OFR2 predicts that Ag_Ta in TaIrSi [Pnma, No. 62] (x_Ag = 25%) has a density of states within about 0.4 eV of the Fermi level of 0.523 states/eV per atom.